DFT results

With HSE06, we obtain for orthorhombic ordered Mg₀.₅Zn₀.₅S in Pna2₁, no. 33 a calculated band gap of 4.0 eV. With r²SCAN+rVV10, we obtain for P42/mnm GeO2(110) on I4/m Ba2CaWO6(110) a work of separation of 1.60 J/m2, a shortest distance across the interface of 1.77 Å and an interface dipole (ID) of 3.77 eV. Calculations on Ba₃V₂O₈(0001) with a Pr(0001) overlayer with r²SCAN+rVV10 (remark: this method failed a lab check: work of separation) yield a work of separation of 0.760 J/m2. With r²SCAN+rVV10, we obtain for FeCo(110) with a Na(110) overlayer, fit 2 a work of separation of 1.57 J/m2, a shortest distance across the interface of 2.86 Å and a contact potential across the interface of -2.00 eV. With a dielectric-dependent hybrid with spin–orbit coupling, we obtain for the interface of Y₀.₅Bi₀.₅ScO₃ with AgTa₀.₂₅Nb₀.₇₅O₃, (001) orientation, at the in-plane lattice constant of SrTiO₃ a valence band discontinuity ΔEv (positive if higher in Y₀.₅Bi₀.₅ScO₃) of 0.213 eV, a calculated Eg(Y₀.₅Bi₀.₅ScO₃) of 4.16 eV and a calculated Eg(AgTa₀.₂₅Nb₀.₇₅O₃) of 2.38 eV. With r²SCAN+rVV10 with HSE06 band edges, we obtain for the Pb₂ZrTiO₆(110) [perovskite (100)]/BaSnO₃(100) heterojunction a valence band discontinuity ΔEv (positive if higher in Pb₂ZrTiO₆) of 0.912 eV. With r²SCAN+rVV10, we obtain for LaNbO₄(110) with a tetragonal GeO₂(101) overlayer a work of separation of 1.11 J/m2, a shortest distance across the interface of 1.85 Å and an interface dipole (ID) of 2.64 eV. Calculations on a W(110) coating on ZnF₂(110) with r²SCAN+rVV10 (remark: this method failed a lab check: a work of adhesion's change between two substrates) yield a work of separation of 1.00 J/m2, a work of adhesion (limited to the metal's work of cohesion) of 1.00 J/m2 and a contact angle (CA) of 138 degrees. Calculations on Si(110) with a CsH(110) overlayer with r²SCAN+rVV10 yield a work of separation of 1.08 J/m2, a shortest distance across the interface of 1.53 Å and an interface dipole (ID) of -3.56 eV. With r²SCAN+rVV10 with HSE06 band edges, we obtain for P-3m1 MgO2H2(0001) on Fd-3m Si(100), fit 2 a valence band discontinuity ΔEv (positive if higher in MgO₂H₂) of -0.889 eV and a conduction band discontinuity ΔEc (positive if higher in MgO₂H₂) of 4.54 eV. With r²SCAN+rVV10 with HSE06 band edges, we obtain for the CaCN₂(01-12)/PrN(100) heterojunction (remark: 4f levels left out) a valence band discontinuity ΔEv (positive if higher in CaCN₂) of -2.05 eV and a conduction band discontinuity ΔEc (positive if higher in CaCN₂) of 2.38 eV. With r²SCAN+rVV10, we obtain for a RuAl(110) coating on YF₃(010) (remark: this method failed a lab check: a work of adhesion's change between two substrates) a work of separation of 0.500 J/m2, a work of adhesion (limited to the metal's work of cohesion) of 0.502 J/m2 and a contact angle (CA) of 144 degrees. Calculations on Ca₃SiO(110) with a Zr(10-11) overlayer with r²SCAN+rVV10 yield a shortest distance across the interface of 2.81 Å and an interface dipole (ID) of 0.878 eV. With HSE06 with r²SCAN's spin-orbit shift, we obtain for the 2D heterostructure MoSTe/BiTeCl (remark: unreliable, as it has next to no gap) a calculated Eg(BiTeCl) of 1.54 eV and a calculated Eg(MoSTe) of 1.49 eV. With r²SCAN+rVV10, we obtain for ZnSiO₃(010) with a RbGeI₃(110) overlayer a work of separation of 0.466 J/m2, a shortest distance across the interface of 1.94 Å and an interface dipole (ID) of 0.257 eV. Calculations on tetragonal Zn₂GeS₄ in I-42m, no. 121 with HSE06 yield a calculated band gap of 3.6 eV. With r²SCAN+rVV10, we obtain for Cu₂ZnGeSe₄(001) with a LaTe(100) overlayer a shortest distance across the interface of 2.67 Å and an interface dipole (ID) of -1.61 eV. Calculations on the interface of In₀.₇₅Ga₀.₂₅P₀.₈₇₅Sb₀.₁₂₅ with In₀.₈₁₂₅Al₀.₁₈₇₅P, (001) orientation, at the in-plane lattice constant of InP with HSE06 with spin–orbit coupling yield a conduction band discontinuity ΔEc (positive if higher in In₀.₈₁₂₅Al₀.₁₈₇₅P) of 0.246 eV, a valence band discontinuity ΔEv (positive if higher in In₀.₇₅Ga₀.₂₅P₀.₈₇₅Sb₀.₁₂₅) of 0.371 eV, a calculated Eg(In₀.₇₅Ga₀.₂₅P₀.₈₇₅Sb₀.₁₂₅) of 1.06 eV and a calculated Eg(In₀.₈₁₂₅Al₀.₁₈₇₅P) of 1.68 eV. Calculations on Ag₂O(110) with a PdAs₂(110) overlayer with r²SCAN+rVV10 (remark: this method failed a lab check: work of separation) yield a work of separation of 1.43 J/m2. With r²SCAN+rVV10, we obtain for TaSe₃(001) with a Zr₅Al₃C(10-10) overlayer a work of separation of 1.80 J/m2, a shortest distance across the interface of 2.34 Å and a contact potential across the interface of -0.964 eV. Calculations on P6/mmm NbAu2(10-11) on F-43m InSb(110) with r²SCAN+rVV10 yield a shortest distance across the interface of 2.63 Å and an interface dipole (ID) of 0.590 eV. With r²SCAN+rVV10, we obtain for cubic TaN(100) with a Cr₅B₃(112) overlayer a work of separation of 4.15 J/m2, a shortest distance across the interface of 1.96 Å and a contact potential across the interface of 2.00 eV. Calculations on Fd-3m LaPt2(111) on P-6m2 WC(10-10) with r²SCAN+rVV10 yield a work of separation of 3.37 J/m2, a shortest distance across the interface of 2.06 Å and a contact potential across the interface of -2.05 eV. With r²SCAN, we obtain for orthorhombic Mg₃Se₂S in Cmc2₁, no. 36 a bulk modulus B0 of 53 GPa. With r²SCAN+rVV10, we obtain for BaSe₃(001) with a MgSb₂O₆(001) overlayer a work of separation of 1.16 J/m2, a shortest distance across the interface of 1.81 Å and an interface dipole (ID) of -0.541 eV. With r²SCAN+rVV10 with HSE06 band edges, we obtain for the BP(110)/CdTe(110) heterojunction a valence band discontinuity ΔEv (positive if higher in BP) of 0.132 eV and a conduction band discontinuity ΔEc (positive if higher in BP) of 0.791 eV. Calculations on monoclinic Mg₃Ga₂Se₆ in C2, no. 5 with an estimate of the branch point (r²SCAN) yield an E_CNL − EV of 1.35 eV. With r²SCAN+rVV10 with HSE06 band edges, we obtain for the BaSnF₆(11-20)/Ag₃PS₄(010) heterojunction a valence band discontinuity ΔEv (positive if higher in BaSnF₆) of -4.91 eV and a conduction band discontinuity ΔEc (positive if higher in BaSnF₆) of 0.549 eV. With r²SCAN+rVV10, we obtain for VNi₃(112) with a Pt(111) overlayer, fit 4 a work of separation of 4.89 J/m2, a shortest distance across the interface of 2.38 Å and a contact potential across the interface of 0.712 eV. With r²SCAN+rVV10, we obtain for Pbam Ru5Si3(010) on Cmmm Ta5B6(010) a shortest distance across the interface of 2.01 Å. With r²SCAN+rVV10 with HSE06 band edges, we obtain for the CdSnP₂(100)/monoclinic Ga₂O₃(100) heterojunction a valence band discontinuity ΔEv (positive if higher in CdSnP₂) of 3.09 eV and a conduction band discontinuity ΔEc (positive if higher in CdSnP₂) of 0.120 eV. Calculations on Fd-3m Ge(110) on Fd-3m Si(110), fit 3 with r²SCAN+rVV10 yield a work of separation of 3.22 J/m2, a shortest distance across the interface of 2.39 Å and an interface dipole (ID) of 0.0893 eV.